r2SCAN meta-GGA predicts that the O_i-O_i associate in beta-silicon nitride (charge -2, C1 symmetry, atom: the defect's N, with 1 N and 2 Si as neighbours) (remark: the defect has a further local mode, which wasn't calculated) has an Einstein frequency along the stiffest axis (all other atoms fixed) of 976 cm⁻¹, a ν̃_E (intermediate-stiffness axis, all other atoms fixed) of 778 cm⁻¹ and a lowest vibrational wavenumber from the single-atom partial Hessian (all other atoms frozen) of 444 cm⁻¹.

r2SCAN meta-GGA gives the F_i-Si_C associate in 4H-silicon carbide in P63mc, hexagonal (4H polytype, charge +1, Cs symmetry, atom: the defect's F, with 2 Si as neighbours) an Einstein frequency along the stiffest axis (all other atoms fixed) of 806 cm⁻¹, a ν̃_E (intermediate-stiffness axis, all other atoms fixed) of 332 cm⁻¹ and a lowest vibrational wavenumber from the single-atom partial Hessian (all other atoms frozen) of 257 cm⁻¹.

r2SCAN meta-GGA gives interstitial H next to interstitial O in HfO2 in Pca21 (charge +1, at a 3-fold site of O, C1 symmetry, atom: the defect's H, with 1 O and 2 Hf as neighbours) (remark: the structure may be metastable in r2SCAN) an Einstein frequency along the stiffest axis (all other atoms fixed) of 3517 cm⁻¹, a ν̃_E (intermediate-stiffness axis, all other atoms fixed) of 938 cm⁻¹ and a lowest vibrational wavenumber from the single-atom partial Hessian (all other atoms frozen) of 789 cm⁻¹.

r2SCAN meta-GGA predicts that H_i in zinc-blende boron nitride (charge -1, C3v symmetry, atom: the defect's H, with 1 B as neighbours) has an Einstein frequency along the stiffest axis (all other atoms fixed) of 2584 cm⁻¹, a ν̃_E (intermediate-stiffness axis, all other atoms fixed) of 1880 cm⁻¹ and a lowest vibrational wavenumber from the single-atom partial Hessian (all other atoms frozen) of 1869 cm⁻¹.